Calculated properties

r²SCAN gives Ga2In3AsNSb3 (#1) an average distance from As to the nearest atom of 2.449 Å.